Simulation summary

Hf3Pd2Sn3 in P-62m by r²SCAN+SOC -> density of electronic states g(E) within roughly 0.2 eV on either side of the Fermi level 0.495 states/eV per atom
YPd2Al3 in P6/mmm by DFT-PBEsol -> density of electronic states g(E) within roughly 0.2 eV on either side of the Fermi level 0.422 states/eV per atom, G_H 70.12 GPa, isotropic Young's modulus in the Voigt–Reuss–Hill (VRH) scheme 176.9 GPa, elastic stiffness constant C11 201.3 GPa, elastic stiffness constant C12 70.47 GPa, elastic stiffness constant C13 80.55 GPa
Fe2NiSn in P4/mmm by LDA+SOC -> density of electronic states g(E) within roughly 0.2 eV on either side of the Fermi level 0.816 states/eV per atom, maximum local spin moment 2.281 Bohr magnetons, maximum magnitude of the site-projected orbital moment 0.067 Bohr magnetons
CoGe2 in C2/m, +3% biaxial strain in the (001) plane, other dimensions held by r²SCAN+rVV10 -> density of electronic states g(E) within roughly 0.2 eV on either side of the Fermi level 0.525 states/eV per atom